DFT results

## NaAgPdCl6 (space group P42nm)
r2SCAN results
d<sub>NN</sub>(Pd–Cl): 2.35 Å
d<sub>NN</sub>(Ag–Cl): 2.61 Å
d<sub>NN</sub>(Na–Cl): 2.74 Å

## CsBiFeCl<sub>6</sub> (space group C2)
r2SCAN+U+rVV10 results
d<sub>NN</sub>(Fe–Cl): 2.49 Å
d<sub>NN</sub>(Bi–Cl): 2.70 Å
d<sub>NN</sub>(Cs–Cl): 3.43 Å

## silver magnesium uranium selenide (Ag3Mg2USe6) (space group C2/m)
r2SCAN results
d<sub>NN</sub>(Mg–Se): 2.73 Å
d<sub>NN</sub>(U–Se): 2.78 Å
d<sub>NN</sub>(Ag–Se): 2.79 Å

## CsB<sub>7</sub>O<sub>10</sub>(OH)<sub>2</sub> (space group C2/c)
r2SCAN results
d<sub>NN</sub>(H–O): 0.98 Å
d<sub>NN</sub>(B–O): 1.34 Å
d<sub>NN</sub>(Cs–O): 3.23 Å

## Ti<sub>6</sub>CuZn<sub>5</sub> (space group Cmmm)
r2SCAN results
d<sub>NN</sub>(Ti–Cu): 2.67 Å
d<sub>NN</sub>(Ti–Zn): 2.69 Å

## ZrTiPd (space group I4mm)
r2SCAN results
d<sub>NN</sub>(Ti–Pd): 2.70 Å
d<sub>NN</sub>(Zr–Pd): 2.95 Å

## Pt3AgGa2 (space group P4/mmm)
r2SCAN results
d<sub>NN</sub>(Pt–Ga): 2.58 Å
NN Ag–Ag separation: 2.87 Å

## ZrTa<sub>2</sub>Ga<sub>2</sub> (space group P4/mbm)
r2SCAN results
NN Ga–Ga separation: 2.48 Å
d<sub>NN</sub>(Ta–Ga): 2.67 Å
d<sub>NN</sub>(Zr–Ga): 2.80 Å

## CsK<sub>2</sub>PuCl<sub>6</sub> (space group R3)
r2SCAN+rVV10 results
d<sub>NN</sub>(Pu–Cl): 2.73 Å
d<sub>NN</sub>(K–Cl): 3.02 Å
d<sub>NN</sub>(Cs–Cl): 3.34 Å

## Pr<sub>2</sub>MoC<sub>2</sub> (space group P4<sub>2</sub>/mnm)
r2SCAN results
d<sub>NN</sub>(Mo–C): 2.07 Å
d<sub>NN</sub>(Pr–C): 2.51 Å

## Y2Fe3Si5 (space group Ibam)
r2SCAN results
d<sub>NN</sub>(Fe–Si): 2.30 Å
d<sub>NN</sub>(Y–Si): 2.87 Å

## Mg<sub>2</sub>PdAu (space group P4/mmm)
r2SCAN results
d<sub>NN</sub>(Mg–Pd): 2.75 Å
d<sub>NN</sub>(Mg–Au): 2.82 Å

## Sr<sub>3</sub>InO (space group Pm-3m)
r2SCAN+rVV10 results
d<sub>NN</sub>(Sr–O): 2.59 Å
d<sub>NN</sub>(Sr–In): 3.66 Å

## Nb<sub>6</sub>Mo<sub>5</sub>Si (space group Immm)
r2SCAN results
d<sub>NN</sub>(Nb–Mo): 2.73 Å
d<sub>NN</sub>(Nb–Si): 2.80 Å

## Ca<sub>2</sub>AuIn (space group P4/mmm)
r2SCAN results
d<sub>NN</sub>(Ca–Au): 3.12 Å
d<sub>NN</sub>(Ca–In): 3.36 Å

## La<sub>5</sub>Pt<sub>2</sub>Al<sub>3</sub> (space group Cmcm)
r2SCAN results
d<sub>NN</sub>(Pt–Al): 2.50 Å
d<sub>NN</sub>(La–Pt): 2.93 Å
d<sub>NN</sub>(La–Al): 3.20 Å

## Sc<sub>5</sub>InAl<sub>2</sub> (space group I4/mcm)
r2SCAN results
NN Al–Al separation: 2.70 Å
d<sub>NN</sub>(Sc–Al): 2.90 Å
d<sub>NN</sub>(Sc–In): 3.09 Å

## Nb<sub>4</sub>Ge<sub>2</sub>CN (space group P-3m1)
r2SCAN results
d<sub>NN</sub>(Nb–N): 2.19 Å
d<sub>NN</sub>(Nb–C): 2.22 Å
d<sub>NN</sub>(Nb–Ge): 2.70 Å

## CsCuCl<sub>2</sub> (space group R-3m)
r2SCAN+rVV10 results
d<sub>NN</sub>(Cu–Cl): 2.08 Å
d<sub>NN</sub>(Cs–Cl): 3.45 Å

## Zr<sub>4</sub>PdGa (space group P4/mcc)
r2SCAN results
NN Ga–Ga separation: 2.70 Å
NN Pd–Pd separation: 2.70 Å
d<sub>NN</sub>(Zr–Ga): 2.87 Å

## BaCaCoN2 (space group C2/m)
r2SCAN results
d<sub>NN</sub>(Co–N): 1.82 Å
d<sub>NN</sub>(Ca–N): 2.36 Å
d<sub>NN</sub>(Ba–N): 2.70 Å

## potassium yttrium pyrophosphate (space group Cmcm)
r2SCAN results
d<sub>NN</sub>(P–O): 1.51 Å
d<sub>NN</sub>(Y–O): 2.21 Å
d<sub>NN</sub>(K–O): 2.97 Å

## Tl2HfCl2F4 (space group C2/m)
r2SCAN+rVV10 results
d<sub>NN</sub>(Hf–F): 1.99 Å
d<sub>NN</sub>(Hf–Cl): 2.49 Å
d<sub>NN</sub>(Tl–F): 2.82 Å

## FrYTe4 (space group P4/nbm)
r2SCAN+rVV10 results
NN Te–Te separation: 2.80 Å
d<sub>NN</sub>(Y–Te): 3.20 Å
d<sub>NN</sub>(Fr–Te): 3.97 Å

## Ba<sub>2</sub>RuO<sub>2</sub>Se<sub>2</sub> (space group C2/m)
r2SCAN results
d<sub>NN</sub>(Ru–O): 1.93 Å
d<sub>NN</sub>(Ba–O): 2.55 Å
d<sub>NN</sub>(Ru–Se): 2.64 Å

## TlPuO<sub>3</sub>(SeO<sub>3</sub>) (space group P1)
r2SCAN+U results
d<sub>NN</sub>(Se–O): 1.71 Å
d<sub>NN</sub>(Pu–O): 1.77 Å
d<sub>NN</sub>(Tl–O): 2.57 Å

## CaAu2Ga6 (space group P4/mmm)
r2SCAN results
d<sub>NN</sub>(Au–Ga): 2.67 Å
NN Ga–Ga separation: 2.88 Å
d<sub>NN</sub>(Ca–Au): 3.18 Å

## NiGe(BO<sub>3</sub>)<sub>2</sub> (space group R-3)
r2SCAN+U results
d<sub>NN</sub>(B–O): 1.38 Å
d<sub>NN</sub>(Ge–O): 1.90 Å
d<sub>NN</sub>(Ni–O): 2.09 Å

## LiHfON (space group P4/mmm)
r2SCAN results
d<sub>NN</sub>(Hf–O): 2.09 Å
d<sub>NN</sub>(Li–N): 2.09 Å

## ordered Mg<sub>0.5</sub>Hg<sub>0.5</sub>Te (space group R3m)
r2SCAN+rVV10 results
d<sub>NN</sub>(Mg–Te): 2.78 Å
d<sub>NN</sub>(Hg–Te): 2.82 Å

## K<sub>6</sub>TeO<sub>6</sub> (space group R-3)
r2SCAN results
d<sub>NN</sub>(Te–O): 1.98 Å
d<sub>NN</sub>(K–O): 2.60 Å

## BaZn<sub>2</sub>Al<sub>2</sub> (space group I4/mmm)
r2SCAN results
d<sub>NN</sub>(Zn–Al): 2.66 Å
d<sub>NN</sub>(Ba–Zn): 3.39 Å